{"formula": "•C≡C3 dangling-bond defect centered on a top-layer Si site near the SiO₂/4H-SiC{0001} interface (model 4)", "case": "0.9 Å into the 4H-SiC from interface 1, the Si face, (0001), of 4H-SiC against SiO2, total charge +1, reaction: C-H + H on an anion → bare C + H2", "xc": "r²SCAN", "remark": "one path at one site in one model; the same calculation in HSE06 missed its lab check", "energy of the transition state relative to the neutral dangling bond alone, H2 in the gas and a hole at the valence edge of 4H-SiC [eV]": 0.00, "energy of the final state relative to the neutral dangling bond alone, H2 in the gas and a hole at the valence edge of 4H-SiC [eV]": -0.99}